| crystal | space group | system | method | result |
|---|---|---|---|---|
| Y10In3Te3 | P-62m | S substituting for Te, 1 in 6 | r2SCAN meta-GGA | lattice constant a 8.948 Å; c lattice constant 6.434 Å; mean distance between the dopant and its 11 nearest neighbours 3.312 Å; lattice volume change on a per-atom basis -1.459 % |
| monoclinic Rh3NiB2 | C2/m, #12 | (100) slab, 10.9 Å film | DFT (PBEsol) | specific surface energy 2.51 J/m^2 |
| monoclinic Ti5Te8 | C2/m, #12 | neutral tellurium vacancy (site 2 of 3), 26-atom cell | mBEEF | density of states within about 0.4 eV of the Fermi energy 0.826 states/eV per atom |
| trigonal NiAuAgIn2 | P3m1, #156 | (11-20) slab, 8.8 Å film | HISS | work function 4.42 eV |